- alpha-AgGaO2 (R-3m): HSE06 phonon thermal conductivity in the direction of highest conductivity at room temperature from HSE06 Boltzmann transport calculations 28.34 W/(m·K)
- Hf4CoGa (F-43m): r2SCAN incompressibility 125 GPa
- Zn₂Ga₂O₅ (Cmcm): r2SCAN incompressibility 68 GPa
- Sc₂OsZn (P4/mmm): r2SCAN spin polarization P of the electric current (P < 0 for minority spin) 0.00 %, lowest plasma frequency ω_p along any direction 4.42 eV, free-carrier plasma frequency along the direction where it is highest 5.32 eV, resistivity–mean free path product 12.4 10⁻¹⁶ Ω m², resistivity times electron mean free path along the axis where the product is smallest 10.1 10⁻¹⁶ Ω m², ρλ figure of merit along the least favorable axis 14.0 10⁻¹⁶ Ω m²
- BaZn₂O₃ (Immm): PBEsol volume 13.1 Å3/atom
- Na₃VO₄ (I4̄2m): DD-r2SCANH excess of the smallest direct bandgap over the fundamental bandgap at the DD-r2SCANH level 0.19 eV
- Y4SbTe3 (Pm-3m): r2SCAN+rVV10 incompressibility 69 GPa
- GeSe (R3m), temperature: 300, grain: 20: Boltzmann equation in PET-MAD, on a structure that the potential relaxed and DFT didn't orientationally averaged lattice thermal conductivity κ_lat with grain-boundary scattering (d = 20 nm, T = 300 K, ML potential, BTE) 2.35 W/(m·K)
- SiTe₂ (I4̄2d): G0W0 from r2SCAN (with r2SCAN's spin-orbit coupling added) computed E_g^dir (G0W0+SOC) 1.79 eV, computed energy difference between the lowest direct and fundamental quasiparticle gaps (G₀W₀ including spin–orbit coupling) 0.40 eV
- Zn3WN4 (Pmn21): r2SCAN E_form -0.41 eV/atom
- Bi10Se3 (R-3m): r2SCAN+D4 mass per unit volume 8.96 g/cm^3, energy above the convex hull of competing phases 13 meV/atom, N(E_F) 0.07 per eV per atom
- SrZnF4 (I41/a): r2SCAN E_form -3.40 eV/atom
- Ag₂InGaO₄ (C2/m): r2SCANh volume 13.2 Å3/atom
- Nb₆InC₄ (Cmcm): r2SCAN E_form -0.52 eV/atom
- SrCa3O4 (C2/m): HSE06 computed minimum direct energy gap 5.42 eV, computed band gap with SOC 5.11 eV
- TiW₅ (Cmmm): r2SCAN+D4 net spin moment 0.00 Bohr magnetons per atom